First-principles data

aqueous [Ga(C6H4NO2)(H2O)4]²⁺, octahedral, singlet, ligand bound by 1 carboxyl O and 1 ring N; ligand, in any protonation state: picolinate by ωB97M-V/SMD//B3LYP-D4 with no outer waters -> IAO charge on Ga 1.36 e, intrinsic atomic orbital charge on the picolinate ligand -0.34 e, mean IAO partial charge on the H₂O ligands 0.25 e, IAO charge on the most positive H 0.457 e
Cu2O(100) with 5.6 bridging OH per nm² (a model of copper's native oxide), inhibitor layer of aniline (bound by aniline + OH* → C6H6N* + H2O), 1.43 nm² cell, 0.7 molecules per nm² by r2SCAN+rVV10 -> highest occupied level of the slab relative to vacuum -4.10 eV, E_LUMO of the slab relative to E_vac -2.94 eV
methylated amorphous SiO2 (a model of SiOCH), with 2.8 Si-CH3 and 1.4 OH per nm², reaction O-H* + Mo(NMe2)4 → O-Mo(NMe2)3* + HNMe2 (Mo(NMe2)4 = tetrakis(dimethylamido)molybdenum), 1.45 nm² cell by optB88-vdW//r2SCAN+rVV10 (remark: not checked against measurements; its electronic state is in doubt; one patch of a glass that a learned potential made; the slab may have a lower form) -> final-state energy with products adsorbed, relative to reactants at infinite separation -1.49 eV, product desorption energy 0.59 eV
gas-phase DI process e⁻ + TaCl2(NH2) → 2e⁻ + TaCl2⁺ + NH2 by ωB97M-V//ωB97X-D3(BJ) (remark: not checked against measurements; a ground state's spin is unsure; spin-contaminated) -> thermodynamic threshold (T = 0 K) 12.28 eV
Ga2O3 with an amorphous structure, O atom (bonded to 3 Ga; 3.60 Å from the defect) at interstitial H (charge -1; as a hydroxyl; nearest metals Ga at 2.0 Å, Ga at 2.5 Å, Ga at 2.5 Å, Ga at 3.1 Å and Ga at 3.7 Å) by LAK on r2SCAN geometries (remark: such values missed their lab check; a learned potential made the glass; metals trap two of the electrons, and in HSE06 such forms are almost never as stable as charge +1) -> ¹⁷O NMR quadrupolar coupling parameter C_Q 4.40 MHz
polar o-phase (Pca21) HfO2 (101) film with 8 layers of metal ions and vacuum on both sides, polar axis c, with 3 H2O taken up on each face and 1 × (H⁺ taken off on the positive face and H⁺ added on the negative face) per 36 Å² cell by r2SCAN+rVV10 (remark: not checked against measurements) -> bond length averaged over cation layer 7 counting inward from the face toward which the polarization points 2.133 Å, bond length averaged over cation layer 8 counting inward from the face toward which the polarization points 2.111 Å
the reaction C2* → 2 C* on Si-terminated NbSi2(10-12) by harmonic transition-state theory on rev-vdW-DF2 (remark: this method missed its lab check on barriers; the saddle has no imaginary mode on a rigid slab) -> log10(k1/s⁻¹), forward step, T = 200 °C -2.0, log10(k1/s⁻¹), forward step, T = 300 °C 0.6, log10(k1/s⁻¹), forward step, T = 400 °C 2.4, log10 of the reverse rate coefficient in s⁻¹ per surface site at 300 °C, for unit coverages of the reacting species 2.9
MoCl4* + Si(CH3)3* → MoCl3* + SiCl(CH3)3* on Mo(110) by optB88-vdW//rev-vdW-DF2 (remark: this method puts whole depositions too far uphill) -> reaction energy with each species adsorbed separately 1.68 eV
an N vacancy near the interface of Al2O3 on GaN(0001), 6.1 Å into the GaN from interface 2, the N face, (000-1), of GaN against Al2O3, at a site bonded to 4 Ga by TASK (remark: one site in one model; not converged with the cell's size; the same calculation in HSE06 missed its lab check) -> (+3/+1) charge transition level above the VBM of GaN 0.10 eV
TiN(111), with a full layer of NH in the places of the next N, surface N atom (bonded to 3 Ti, and to Si of the adsorbate; 0.1 Å above the adsorbate-free surface's top heavy atom) beside the adsorbed product of the step N-H* + SiMe3(NMe2) → N-SiMe3* + HNMe2, coverage 1.08 per nm² by r2SCAN on r2SCAN+rVV10 geometries (remark: an idealized termination; the product may have lower forms) -> Q_Bader of N (ground state) -1.87 e, final-state Bader charge of N, including the core-hole charge -1.54 e
isolated neutral As–Pd atom pair, lowest electronic state found, relative to the separate atoms by scalar-relativistic Hartree-Fock (remark: not checked against measurements) -> interaction energy at a separation of 0.3 Å 9400.3 eV, interaction energy at a separation of 0.35 Å 6277.9 eV, interaction energy at a separation of 0.4 Å 4401.9 eV, interaction energy at a separation of 0.45 Å 3171.7 eV, interaction energy at a separation of 0.5 Å 2253.8 eV, interaction energy at a separation of 0.6 Å 1209.1 eV
amorphous InGaZnO4 of low density (4.75 g/cm³), Ga atom (neighbours O at 1.84, 1.85 and 1.86 Å; H at 1.54 Å; nearest metal Zn at 2.75 Å; 1.54 Å from the defect) at an O vacancy holding one H (charge -1; as H on metal; the missing O was bonded to 1 In, 1 Ga and 1 Zn; nearest metals In at 1.7 Å, Zn at 1.8 Å, Ga at 2.3 Å, In at 3.7 Å and In at 4.2 Å) by r2SCAN (remark: such values missed their lab check; a learned potential made the glass; metals trap two of the electrons, and in HSE06 such forms are almost never as stable as charge +1) -> ⁷¹Ga quadrupolar coupling constant C_Q -24.0 MHz, ηQ 0.62